Q: What does HISS give for a substitutional gold impurity at the mercury site (AuHg) in trigonal mercury monoxide (No. 154) (substituted fraction x = 1/12)?
A: The computed gap between filled and empty levels is 1.941 eV, the net spin moment of the cell is 1 μB and the largest spin moment on one atom is 0.460 μB.

Task: estimate the LDA result for a substitutional iodine impurity at the tellurium site (ITe) (site 2 of 2) in triclinic Ge7S3Se2Te2 (No. 1) (substituted fraction x = 1/4).
Answer: computed gap between filled and empty levels 0.000 eV

Task: estimate the rev-vdW-DF2 result for a neutral phosphorus interstitial (P_i) in tetragonal Al5P4Sb (No. 82) (40 atoms per supercell).
Answer: computed gap between filled and empty levels 0.079 eV

Task: estimate the LDA result for Zn substituting for Li in LiSrBi (P4/nmm) (1 in 8).
Answer: computed gap between filled and empty levels 0.000 eV

Q: What does r2SCAN-L give for Bi substituting for Pb (next to 6 Te) in Pb5STe4 (C2/m) (1 in 15)?
A: The computed gap between filled and empty levels is 0.000 eV.

Task: estimate the HSE06 result for a substitutional antimony impurity at the cadmium site (SbCd) in tetragonal ZnCdMg2Te4 (No. 121) (substituted fraction x = 1/4).
Answer: computed gap between filled and empty levels 0.000 eV

Task: estimate the r2SCAN result for a substitutional mercury impurity at the indium site (HgIn) in double perovskite InBa2SbO6 (substituted fraction x = 1/4).
Answer: computed gap between filled and empty levels 0.000 eV

Q: What does HSE06 give for β-FeB4O7?
A: The computed gap between filled and empty levels is 3.861 eV and the largest spin moment on one atom is 3.558 μB.

Q: What does PBEsol give for tetragonal AlIn4Sb5 (No. 82)?
A: The computed gap between filled and empty levels is 0.000 eV.

Task: estimate the HSE06+D3(BJ) result for a substitutional hafnium impurity at the molybdenum site (HfMo) in molybdenite (moly disulfide) (No. 194) (25% Hf substitution).
Answer: computed gap between filled and empty levels 0.000 eV

Q: What does HSE06 give for a substitutional arsenic impurity at the oxygen site (AsO) in rhombohedral WRb3O3F3 (No. 146) (substituted fraction x = 1/9)?
A: The computed gap between filled and empty levels is 1.345 eV, the net spin moment of the cell is 1 μB and the largest spin moment on one atom is 0.460 μB.

Task: estimate the PBEsol result for a neutral hydrogen interstitial (H_i) in monoclinic NiMg5O6 (No. 12) (36 atoms per supercell).
Answer: computed gap between filled and empty levels 0.560 eV

Task: estimate the HSE06 result for a substitutional vanadium impurity at the aluminum site in 2H-silver aluminium oxide (substituted fraction x = 1/8).
Answer: computed gap between filled and empty levels 2.200 eV, net spin moment of the cell 2 μB and largest spin moment on one atom 1.855 μB

Task: estimate the PBEsol result for a neutral In vacancy (site 3 of 4) in In2AlN3 (P3m1) (36-atom cell).
Answer: computed gap between filled and empty levels 0.021 eV

Q: What does SCAN0 give for a substitutional beryllium impurity at the bismuth site (BeBi) (3-fold site) in laitakarite (Bi4Se3) (No. 166) (substituted fraction x = 1/16)?
A: The computed gap between filled and empty levels is 0.000 eV.

Q: What does rev-vdW-DF2 give for a neutral arsenic-on-gallium antisite defect (AsGa) (site 2 of 4) in monoclinic Ga4In2As5Sb (No. 6) (24 atoms per supercell)?
A: The computed gap between filled and empty levels is 0.000 eV.